Computed values

r2SCAN predicts that a neutral O vacancy in monoclinic As4 Hf3 O18 Sn1 (#12) (O-rich) has an energy of formation of 2.24 eV.
r2SCAN+U predicts that a neutral O vacancy in double perovskite lanthanum magnesium titanate (O-rich) has an energy of formation of 6.67 eV.
r2SCAN gives a neutral N vacancy in ZrRe3N6 (P63/mcm) (N-rich) an energy of formation of 0.04 eV.
r2SCAN predicts that a neutral Ga vacancy in MgGaBr3 (Pnma) (Ga-rich) has an energy of formation of 0.84 eV.
r2SCAN+rVV10 gives a neutral Nb vacancy in rhombohedral Be7 Nb1 Pd1 (#166) (Nb-rich) an energy of formation of 2.59 eV.
r2SCAN predicts that a neutral Cu vacancy in cubic Au1 Cu1 Sc2 (#225) (Cu-rich) has an energy of formation of 0.84 eV.
r2SCAN gives a neutral Se vacancy in rhombohedral La1 Se2 Tl1 (#166) (Se-rich) an energy of formation of 4.42 eV.
r2SCAN predicts that a neutral Ni vacancy in tetragonal Hf2 Ni1 Ru1 Sb2 (#122) (Ni-rich) has an energy of formation of 1.88 eV.
r2SCAN predicts that a neutral O vacancy in tetragonal Li2 Mg30 O39 Zn8 (#123) (O-rich) has an energy of formation of 4.62 eV.
r2SCAN predicts that a neutral O vacancy in RhTc2O6 (P42/mnm) (O-rich) has an energy of formation of 3.98 eV.
r2SCAN predicts that a neutral vanadium vacancy in triclinic Al2 Li2 O5 V1 (#2) (V-rich) has an energy of formation of -0.30 eV.
r2SCAN+U gives a neutral O vacancy in orthorhombic nickel(II) selenate (#63) (O-rich) an energy of formation of 0.96 eV.